Calculated properties

## breakdown of NH2NH already adsorbed on ruthenium (10-11) into NH2* and NH*
rev-vdW-DF2 results
N-N distance in the transition state (breaking bond): 1.94 Å
magnitude of the transition state's imaginary frequency (rigid slab): 460 cm-1
net Bader charge on the adsorbate in the transition state: -0.54 e
zero-point correction to the forward barrier: -0.12 eV

## elementary step NH2NH* → NH2* + NH* on the Mo/N termination of β-Mo2N(001)
rev-vdW-DF2 results
N-N distance in the transition state (breaking bond): 1.92 Å
magnitude of the transition state's imaginary frequency (rigid slab): 494 cm-1
net Bader charge on the adsorbate in the transition state: -0.76 e
zero-point correction to the forward barrier: -0.12 eV